We ran r2SCAN on hcp Ti (10-11)[1-210] symmetric tilt boundary and found that its minimum Ti–Ti separation is 2.71 angstrom.